First-principles data

## 4H-carborundum, Rh_i defect, 4H polytype, charge 0, spin 1/2, about C1 symmetry, nucleus: Si with 3 C at 1.84 to 1.99 Å and 1 Rh at 2.14 Å, 2.66 Å from the atom with the most spin
PBEsol on HSE06 geometries results
Voronoi atomic spin population ρ: 0.034 electrons